DFT results

m-zirconium dioxide, C_O-Mg_Zr associate, charge 0, spin 1, on the O site with 3 Zr at a mean 2.09 Å, about C1 symmetry, nucleus: O with 1 C at 1.32 Å, 1 Mg at 2.16 Å and 2 Zr at 2.21 to 2.75 Å, 1.32 Å from the atom with the most spin; HSE06; ¹⁷O HFC principal value A_ii (lowest in magnitude): 11.4 MHz; principal component of A(¹⁷O) with the second-largest magnitude: -21.0 MHz; ¹⁷O principal hyperfine coupling constant (largest in magnitude): -30.9 MHz; core spin-polarisation contribution to A_iso(¹⁷O): 19.6 MHz